the reaction CH3F* → CH3* + F* on Si/Ti-terminated Ti5Si3(0001) by RPBE//rev-vdW-DF2 (remark: the program warned about an electronic state) => activation barrier from the adsorbed reactant 0.62 eV, energy of the transition state relative to the gas-phase reactant 0.49 eV
the reaction Ru(acac)(CO)* → Ru(CO)* + acac* on Al/Ru-terminated RuAl(110), acac: acetylacetonate by rev-vdW-DF2 (remark: this method missed its lab check; the saddle has no imaginary mode on a rigid slab) => activation barrier from the adsorbed reactant 0.76 eV